Simulation summary

Sn3GeSi10 (space group #8), P atom occupying a Si lattice site (P_Si) (site 9 of 10), 1/50 substitution | SevenNet-0 (machine-learned potential) | substitution energy E_sub -0.24 eV
Zr5Co2Ga (space group #140), Zn atom occupying a Ga lattice site (Zn_Ga), 1/4 substitution | DFT (r2SCAN) | substitution energy E_sub 0.93 eV
tetragonal lanthanum orthovanadate (space group #141), Sr atom occupying a La lattice site (Sr_La), 1/6 substitution | DFT (r2SCAN) | substitution energy E_sub 4.59 eV
CaPd2NiGa4 (space group #166), Co atom occupying a Pd lattice site (Co_Pd), 1/8 substitution | r2SCAN+rVV10 | substitution energy E_sub 0.99 eV